ZnAlGaSe4 [No. 82] was studied in PBE, where its formation energy equals -0.74 eV per atom.